Simulation summary

- Cd2ZnTe3 (space group I-4m2), substitutional vanadium on the zinc site, 1/5 substitution: DFT (PBEsol) calculated maximum gap around the Fermi energy 0.398 eV, calculated occupied-unoccupied gap 0.000 eV
- Ta2W2CN3(11-20) surface (space group P3m1), d_slab = 7.3 Å: DFT (PBEsol) surface energy γ 3.08 J m-2
- Ga2SeS (space group P-6m2), substitutional phosphorus on the sulfur site (P_S), 1/8 substitution: r2SCAN+D3(BJ) (remark: doubtful: the moment doesn't fit the electron count, so bands are partly filled on this k-mesh) net spin magnetic moment per cell 0.555 μ_B, max. atomic spin moment ms 0.085 μ_B
- GeSiO4 (space group P21212), substitutional gallium on the germanium site (Ga_Ge), 1/4 substitution: DFT (PBE) (remark: doubtful: the moment doesn't fit the electron count, so bands are partly filled on this k-mesh) net spin magnetic moment per cell 0.874 μ_B, max. atomic spin moment ms 0.090 μ_B
- Si2GeSn (space group P3m1): DFT (PBEsol) electronic density of states near the Fermi level (within about 0.2 eV) 0.120 states/eV per atom
- HfPbSi4N8 (space group R3m): DFT (PBEsol) (remark: doubtful) enthalpy of formation -0.63 eV atom⁻¹
- AlGa3P4 (space group P-43m): DFT (PBEsol) D_calc 3.702 g/cm³, mean distance to the closest neighbouring atom 2.358 Å, lattice parameter along the a axis 5.446 Å, mean bond length at the Al site for 4-fold coordination 2.361 Å, mean bond length at the Ga site for 4-fold coordination 2.357 Å
- ScHgGaO4 (space group R3m): hybrid DFT (HSE06) calculated bandgap 2.32 eV
- orthorhombic PdGe(001) surface, d_slab = 12.4 Å: r2SCAN+D3(BJ)-ATM work function φ 4.57 eV
- PbSnSeTe (space group R3m), substitutional bismuth on the tin site (Bi_Sn), 1/7 substitution: DFT (PBE) (remark: doubtful: the cells may differ in a second way, such as a distortion that only some of them made, so their differences needn't come from the stated change) per-atom volume change ΔV/V0 -0.784 %
- Zn3CdO4 (space group P-43m): DFT-LDA (remark: doubtful: the gap is so narrow that the bands may be inverted) average electron effective mass 0.05 m0
- zinc blende InP(110) surface, d_slab = 16.6 Å: HSE06@PBE E_vac − E_VBM 5.56 eV; vs measured: ionisation energy 5.68 eV (single crystal, (110) face, photoelectric threshold)